At the HSE level, interstitial O near the interface of amorphous Al2O3 on amorphous InGa3Zn2O8 (5.8 Å into the amorphous InGa3Zn2O8 from interface 1, bonded to 1 O at charge +2, bonded to 1 Ga + 2 In + 1 Zn at charge -2) (remark: one site in one model; the defect moves or rebonds away from this site; this method missed its lab check; includes rebonding) shows a vertical trap level ET − EV(a-InGa3Zn2O8) for charge +1 → 0 of 3.63 eV, a lattice relaxation energy following the vertical +1 → 0 transition of 2.49 eV and a ΔQ = (Σ mi ΔR_i²)^½ between charge states +1 and 0 of 17.4 amu^½ Å.